First-principles data

PBEsol run on Cd2SeS in Pmn21 finished: density = 5.268 g/cm³, mean distance to the nearest neighbour = 2.551 Å, lattice constant a = 4.214 Å, lattice constant b = 7.314 Å, lattice constant c = 6.870 Å, mean distance from Cd to its 4 nearest neighbours = 2.582 Å
r²SCAN run on Pd4Te5Se3 in R3, no. 146 finished: density = 7.756 g/cm³, mean distance to the nearest neighbour = 2.664 Å, lattice constant a = 9.233 Å, lattice constant c = 11.31 Å, mean distance from Te to its 4 nearest neighbours = 2.725 Å, mean distance from Se to its 4 nearest neighbours = 2.683 Å